Pt2 Rh3 (No. 166) was studied in DFT-PBEsol, where its heat of formation equals -0.01 eV/atom.
Within DFT (LDA), Pt1 Ru4 (No. 71) (remark: doubtful: it includes the strain energy of another functional's geometry) is found to have a heat of formation of 0.06 eV/atom.